Calculated properties

At the rev-vdW-DF2 level, Rh_3 cluster on 1L-MoS2 (most stable configuration found, no reaction with the surface) (remark: the same calculation in r2SCAN+rVV10 missed its lab check; rests on an intact structure that is metastable against reacting with the surface) shows an island binding energy per atom with respect to well-separated adatoms (> 0 if bound) of 0.55 eV, a dissociation energy for loss of one atom as an isolated adatom of 0.93 eV, a ΔE per atom relative to bulk metal of 2.29 eV and an energy released per atom on forming the adsorbed cluster from free gas-phase atoms (positive if exothermic) of 3.82 eV.

At the r2SCAN+rVV10 level, a 4-atom W cluster on TiN(111) capped by 1 ML NH occupying the N sites of the following layer (most stable configuration found, no reaction with the surface) (remark: this method missed its lab check; a larger cell may hold a lower, longer shape; rests on an intact structure that is metastable against reacting with the surface; an idealized termination) shows an island binding energy per atom with respect to well-separated adatoms (> 0 if bound) of 1.17 eV, a dissociation energy for loss of one atom as an isolated adatom of 2.54 eV, a ΔE per atom relative to bulk metal of 3.07 eV, an energy released per atom on forming the adsorbed cluster from free gas-phase atoms (positive if exothermic) of 5.28 eV and a reaction energy for dissociation into adsorbed fragments of 2 and 2 atoms of 3.02 eV.

At the r2SCAN+rVV10 level, a 5-atom copper cluster on oxygen-covered Ru(0001) (1/4 monolayer, hcp hollows, 2×2) (most stable configuration found, no reaction with the surface) (remark: this method missed its lab check; rests on an intact structure that is metastable against reacting with the surface; the slab's magnetism may be an artefact) shows an island binding energy per atom with respect to well-separated adatoms (> 0 if bound) of 0.41 eV, a dissociation energy for loss of one atom as an isolated adatom of 0.44 eV, a ΔE per atom relative to bulk metal of 0.57 eV, an energy released per atom on forming the adsorbed cluster from free gas-phase atoms (positive if exothermic) of 3.57 eV and a reaction energy for dissociation into adsorbed fragments of 3 and 2 atoms of 0.53 eV.

At the r2SCAN+rVV10 level, a supported cluster of 2 tungsten atoms on bare β-Mo2N(001) (most stable configuration found, no reaction with the surface) (remark: this method missed its lab check; rests on an intact structure that is metastable against reacting with the surface; the slab's magnetism may be an artefact) shows an island binding energy per atom with respect to well-separated adatoms (> 0 if bound) of 0.34 eV, a dissociation energy for loss of one atom as an isolated adatom of 0.69 eV, a ΔE per atom relative to bulk metal of 2.69 eV and an energy released per atom on forming the adsorbed cluster from free gas-phase atoms (positive if exothermic) of 5.66 eV.

According to rev-vdW-DF2, Ni_6 cluster on 1L-WSe2 (most stable configuration found, no reaction with the surface) (remark: the same calculation in r2SCAN+rVV10 missed its lab check) has an island binding energy per atom with respect to well-separated adatoms (> 0 if bound) of 0.31 eV and a ΔE per atom relative to bulk metal of 1.78 eV.

According to HSE06+D3(BJ)//r2SCAN+rVV10, a supported cluster of 4 copper atoms on bare β-Si3N4(0001) (most stable configuration found, no reaction with the surface) (remark: the same calculation in r2SCAN+rVV10 missed its lab check; the surface is metastable, as it has a lower form) has an island binding energy per atom with respect to well-separated adatoms (> 0 if bound) of 0.15 eV, an energy released per atom on forming the adsorbed cluster from free gas-phase atoms (positive if exothermic) of 3.36 eV and a reaction energy for dissociation into adsorbed fragments of 2 and 2 atoms of 0.25 eV.

According to PBEsol, adsorbed Ir cluster of size n = 5 on Mo(110) (most stable configuration found, no reaction with the surface) (remark: the same calculation in r2SCAN+rVV10 missed its lab check) has an island binding energy per atom with respect to well-separated adatoms (> 0 if bound) of 0.28 eV, a dissociation energy for loss of one atom as an isolated adatom of 0.47 eV, a ΔE per atom relative to bulk metal of -0.04 eV, an energy released per atom on forming the adsorbed cluster from free gas-phase atoms (positive if exothermic) of 8.42 eV and a reaction energy for dissociation into adsorbed fragments of 3 and 2 atoms of 0.78 eV.

At the r2SCAN+rVV10 level, Au_3 cluster on the clean W-terminated WC(0001) surface (most stable configuration found, no reaction with the surface) (remark: this method missed its lab check) shows an island binding energy per atom with respect to well-separated adatoms (> 0 if bound) of -0.02 eV, a dissociation energy for loss of one atom as an isolated adatom of 0.02 eV, a ΔE per atom relative to bulk metal of -0.32 eV and an energy released per atom on forming the adsorbed cluster from free gas-phase atoms (positive if exothermic) of 4.14 eV.

According to r2SCAN+rVV10, a 4-atom Ni cluster on bare GaN(10-10) (lowest form found, unreacted with the surface) (remark: this method missed its lab check) has an island binding energy per atom with respect to well-separated adatoms (> 0 if bound) of 0.83 eV, a dissociation energy for loss of one atom as an isolated adatom of 1.11 eV, a ΔE per atom relative to bulk metal of 1.23 eV, an energy released per atom on forming the adsorbed cluster from free gas-phase atoms (positive if exothermic) of 3.61 eV and a reaction energy for dissociation into adsorbed fragments of 2 and 2 atoms of 0.63 eV.

According to r2SCAN+rVV10, Ti_3 on clean TiC(100) (most stable configuration found, no reaction with the surface) (remark: this method missed its lab check) has an island binding energy per atom with respect to well-separated adatoms (> 0 if bound) of 0.29 eV, a dissociation energy for loss of one atom as an isolated adatom of 0.62 eV, a ΔE per atom relative to bulk metal of 0.81 eV and an energy released per atom on forming the adsorbed cluster from free gas-phase atoms (positive if exothermic) of 4.07 eV.

At the r2SCAN+rVV10 level, 3-atom iron cluster on the (111) surface of silicon, each top Si atom capped by one H (lowest-energy isomer located, incl. any surface reaction) (remark: this method missed its lab check; it reacts with the surface, and a lower structure may well be missing) shows an island binding energy per atom with respect to well-separated adatoms (> 0 if bound) of 0.48 eV, a ΔE per atom relative to bulk metal of 1.81 eV and an energy released per atom on forming the adsorbed cluster from free gas-phase atoms (positive if exothermic) of 3.07 eV.

At the r2SCAN+rVV10 level, Ir cluster with 5 atoms on Ir(111) (most stable configuration found, no reaction with the surface) (remark: this method missed its lab check) shows an island binding energy per atom with respect to well-separated adatoms (> 0 if bound) of 0.91 eV, a ΔE per atom relative to bulk metal of 1.25 eV, an energy released per atom on forming the adsorbed cluster from free gas-phase atoms (positive if exothermic) of 6.33 eV and a reaction energy for dissociation into adsorbed fragments of 3 and 2 atoms of 1.82 eV.

According to PBEsol, adsorbed Al cluster of size n = 6 on Ag(111) (most stable configuration found, no reaction with the surface) (remark: the same calculation in r2SCAN+rVV10 missed its lab check) has an island binding energy per atom with respect to well-separated adatoms (> 0 if bound) of 0.67 eV, a dissociation energy for loss of one atom as an isolated adatom of 0.99 eV, a ΔE per atom relative to bulk metal of 0.25 eV, an energy released per atom on forming the adsorbed cluster from free gas-phase atoms (positive if exothermic) of 3.56 eV, a reaction energy for dissociation into adsorbed fragments of 4 and 2 atoms of 1.49 eV and a reaction energy for dissociation into adsorbed fragments of 3 and 3 atoms of 1.58 eV.

According to RPBE, a 6-atom Ag cluster on Pt(111) (lowest form found, unreacted with the surface) (remark: the same calculation in r2SCAN+rVV10 missed its lab check) has an island binding energy per atom with respect to well-separated adatoms (> 0 if bound) of 0.04 eV, a dissociation energy for loss of one atom as an isolated adatom of 0.08 eV, a ΔE per atom relative to bulk metal of -0.13 eV, an energy released per atom on forming the adsorbed cluster from free gas-phase atoms (positive if exothermic) of 2.15 eV, a reaction energy for dissociation into adsorbed fragments of 4 and 2 atoms of 0.18 eV and a reaction energy for dissociation into adsorbed fragments of 3 and 3 atoms of 0.14 eV.

At the r2SCAN+rVV10 level, adsorbed Sn cluster of size n = 2 on Co(0001) (most stable configuration found, no reaction with the surface) (remark: this method missed its lab check) shows an island binding energy per atom with respect to well-separated adatoms (> 0 if bound) of 0.03 eV, a dissociation energy for loss of one atom as an isolated adatom of 0.06 eV and an energy released per atom on forming the adsorbed cluster from free gas-phase atoms (positive if exothermic) of 4.26 eV.

At the r2SCAN+rVV10 level, Sn_6 cluster on the clean α-Al2O3(0001) surface (most stable configuration found, no reaction with the surface) (remark: this method missed its lab check) shows an island binding energy per atom with respect to well-separated adatoms (> 0 if bound) of 1.20 eV, a dissociation energy for loss of one atom as an isolated adatom of 1.70 eV, an energy released per atom on forming the adsorbed cluster from free gas-phase atoms (positive if exothermic) of 3.12 eV, a reaction energy for dissociation into adsorbed fragments of 4 and 2 atoms of 1.75 eV and a reaction energy for dissociation into adsorbed fragments of 3 and 3 atoms of 1.36 eV.